Cu3VSe2Te2 (Cmm2), P substituting for Te, 1 in 8 by DFT-PBEsol -> substitutional energy 0.59 eV